According to r2SCAN, an I interstitial defect in rhodium (Rh) in Fm-3m (another low site, I takes a site of Rh and pushes that atom out, I next to 9 Rh, host Rh displaced off the lattice sites, 0.56 Å from the nearest ideal Rh site) (remark: rough, from a coarse k-mesh) has a relaxation volume of 36.0 Å³.